{"compound": "CrV(111) surface", "space_group": "Fd-3m, cubic", "system": "10.0 Å thick film", "method": "r2SCAN+rVV10", "mean density of states in a window of roughly ±0.2 eV centred on EF [states/eV per atom]": 1.092}
{"compound": "AlPtW4MoTi", "space_group": "Pm, monoclinic", "method": "EAM (force field)", "volume per atom [A^3/atom]": 17}